r2SCAN meta-GGA gives BaSnS2 (space group P21/c) a formation energy per atom of -1.49 eV atom⁻¹. RPBE predicts that zinc chromite (space group Fd-3m, cubic) has a site-resolved spin magnetic moment of Cr of 2.39 μB.